Simulation summary

Within optB86b-vdW, an antiparallel bilayer of GaSe-type AlTe on InSe in AbbA AccA stacking (sites lettered from the bottom, anions in capitals, strained to a common lattice) (remark: not checked against measurements; sensitive to the choice of valence shells) is found to have an energy relative to AbbA BaaB stacking of 85.69 meV per unit cell and a vertical separation between the closest atomic planes of neighboring layers of 3.961 Å.